Ca2Ga2O5 in Ima2, -2.4% strain applied along the [010] axis by HSEsol → E_onset (α = 10 μm⁻¹) 5.541 eV, R at 589 nm 8.943 %, refractive index at a wavelength of 589 nm 1.853, absorption index k at 589 nm 0.000, refractive index at a wavelength of 193 nm 2.146, absorption index k at 193 nm 0.261
Mg4HgSe5 in R-3m, on the lattice of Mg4HgS5 by HSE → E_onset (α = 10 μm⁻¹) 3.424 eV, R at 589 nm 23.26 %, refractive index at a wavelength of 589 nm 2.862, absorption index k at 589 nm 0.038, refractive index at a wavelength of 193 nm 3.174, absorption index k at 193 nm 2.015
H4MnO2F2 in C2/m by MS-PBEl → E_onset (α = 10 μm⁻¹) 6.926 eV, R at 589 nm 4.265 %, refractive index at a wavelength of 589 nm 1.521, absorption index k at 589 nm 0.000, refractive index at a wavelength of 193 nm 1.712, absorption index k at 193 nm 0.078
ZnCu2GeSe4 in I-4 by HSE → E_onset (α = 10 μm⁻¹) 2.209 eV, R at 589 nm 27.83 %, refractive index at a wavelength of 589 nm 3.192, absorption index k at 589 nm 0.344, refractive index at a wavelength of 193 nm 2.479, absorption index k at 193 nm 1.545